DFT results

With harmonic transition-state theory on r²SCAN+rVV10//rev-vdW-DF2, we obtain for H$_{2}$* dissociation to 2 H* on CoAl(110) (Al/Co termination, 7.7 Cl/nm² precoverage) (0.91 nm² of surface per periodic cell) (remark: the same calculation in rev-vdW-DF2 missed its lab check on clean surfaces' barriers; it may split as it lands; the program warned about an electronic state; the slab's lower magnetic state isn't used) a log₁₀ of the forward rate constant k$_{f}$ (s⁻¹) at 200 °C of -1.3, a log₁₀ of the forward rate constant k$_{f}$ (s⁻¹) at 300 °C of 0.6 and a log₁₀ of the forward rate constant k$_{f}$ (s⁻¹) at 400 °C of 1.9. Calculations on Co(CH$_{2}$CHCH$_{2}$)(CO)$_{3}$(ads) → Co(CH$_{2}$CHCH$_{2}$)(CO)$_{2}$(ads) + CO(ads) on CoSi$_{2}$(111) (Si termination, Cl precoverage 8.1 nm⁻²) (1.49 nm² of surface per periodic cell) with harmonic transition-state theory on r²SCAN+rVV10//rev-vdW-DF2 (remark: the same calculation in rev-vdW-DF2 missed its lab check on clean surfaces' barriers; the surface itself rearranges; the layer rearranges into a higher form than its reference, and a lower one may exist; the barrier may be far too high, as the top wasn't joined to the reactant; no saddle, as the path falls straight to the products; may be too fast, as any rise to the separated fragments isn't counted) yield a log₁₀ of the forward rate constant k$_{f}$ (s⁻¹) at 200 °C of 6.1, a log₁₀ of the forward rate constant k$_{f}$ (s⁻¹) at 300 °C of 7.0 and a log₁₀ of the forward rate constant k$_{f}$ (s⁻¹) at 400 °C of 7.6.